Computed values

At the PBEsol level, cobalt oxyfluoride in P4_12_12 (90° spin spiral) shows a mean distance to the nearest neighbour of 1.836 Å.

At the r²SCAN+rVV10 level, TiNi5 in Cmmm (+1.5% biaxial strain in the (001) plane) shows a volume of 11 Å³ per atom.

According to WC, Al3Ni2 in I4/mmm has a theoretical band gap of 0.0 eV.

At the r²SCAN level, Pd7Rh2 in Fmmm (remark: doubtful) shows a bulk modulus of 192 GPa.